Calculated properties

1. LaHO [P4/nmm]: DFT-r2SCAN La-projected mean phonon frequency 137 1/cm, O-projected mean phonon frequency 330 1/cm, H-projected mean phonon frequency 869 1/cm
2. fluorite-type SrCl2, conduction electrons: r²SCAN+SOC Seebeck coefficient (1e+18 cm⁻³ doping, 900 K) -704 μV/K, Seebeck coefficient (1e+19 cm⁻³ doping, 900 K) -506 μV/K, Seebeck coefficient (1e+20 cm⁻³ doping, 900 K) -310 μV/K, Seebeck coefficient (1e+21 cm⁻³ doping, 900 K) -132 μV/K
3. MgInAlF6 [P312]: DFT-r2SCAN maximum polar-mode LO frequency ω_LO 683 1/cm
4. ZrRuP [Pnma]: DFT-r2SCAN one-dimensional r.m.s. amplitude of vibration of zirconium atoms at 0 K 0.035 Å, one-dimensional r.m.s. amplitude of vibration of ruthenium atoms at 0 K 0.033 Å, one-dimensional r.m.s. amplitude of vibration of phosphorus atoms at 0 K 0.044 Å